DFT results

With PBEsol on HSE06 geometries, we obtain for an O vacancy (charge 0; 0.9 Å into the Si from the interface; nearest its centre are Si at 1.3 Å, Si at 1.4 Å and O at 2.1 Å) in a stack of SiO2-covered Si(001) (model #2) (remark: atoms' shifts narrowly missed their lab check; one small model of the interface) an initial-state shift in the 2p binding energy of one silicon atom caused by the defect centered 1.3 Å away of -0.37 eV, an initial-state shift in the 2p binding energy of one silicon atom caused by the defect centered 1.4 Å away of -0.05 eV, an initial-state shift in the 1s binding energy of one oxygen atom caused by the defect centered 2.1 Å away of 0.14 eV, an initial-state shift in the 2p binding energy of one silicon atom caused by the defect centered 3.0 Å away of 0.10 eV, an initial-state shift in the 2p binding energy of one silicon atom caused by the defect centered 3.1 Å away of 0.18 eV and an initial-state shift in the 2p binding energy of one silicon atom caused by the defect centered 3.2 Å away of 0.09 eV.
With PBEsol on HSE06 geometries, we obtain for a C dangling bond (backed by three Si) (charge -1; 1.2 Å into the 4H-SiC from the interface; nearest its centre are C at 0.0 Å, Si at 1.8 Å and Si at 1.8 Å) in a stack of SiO2-covered 4H-SiC(1-100) (remark: atoms' shifts narrowly missed their lab check; one small model of the interface) an initial-state ΔBE(Si 2p) due to the defect (avg. of 2 atoms, 3.4 Å from defect center) of -0.55 eV.